Q: What does PBEsol give for Ta5In3 [Cmmm] (on the lattice of Zr5In3)?
A: The DOS near EF (about ±0.2 eV) is 0.790 states/eV per atom.

Q: What does optB88-vdW give for Mg3La3CoPd2 [P-62m]?
A: The DOS near EF (about ±0.2 eV) is 0.789 states/eV per atom.

Q: What does rSCAN give for TiCrIrZn [F-43m] (-2% uniaxial strain along [001])?
A: The DOS near EF (about ±0.2 eV) is 0.098 states/eV per atom, the electron spin polarization in an energy window around EF is 45.37 % and the max. atomic spin moment ms is 2.943 Bohr magnetons.

Task: estimate the r²SCAN result for Ca2N2I [C2/c].
Answer: DOS near EF (about ±0.2 eV) 0.397 states/eV per atom

Q: What does LDA give for CdMn3Se2Te2 [R3m] (at 2 GPa) (remark: not the ground state)?
A: The DOS near EF (about ±0.2 eV) is 0.397 states/eV per atom, the electron spin polarization in an energy window around EF is -63.70 % and the max. atomic spin moment ms is 4.708 Bohr magnetons.

Q: What does LDA give for Rb4PtAs2 [R-3m] (at 1.5 GPa)?
A: The DOS near EF (about ±0.2 eV) is 0.826 states/eV per atom.

Task: estimate the PBEsol+SOC result for Pb2MgNSb [P4/mmm].
Answer: DOS near EF (about ±0.2 eV) 0.353 states/eV per atom

Task: estimate the rSCAN result for MoIrCo5Al [Amm2] (-1.5% biaxial strain in the (100) plane, other dimensions held) (remark: doubtful: the average over energy may be far from the value at the Fermi level itself, and can even change the other way).
Answer: DOS near EF (about ±0.2 eV) 1.075 states/eV per atom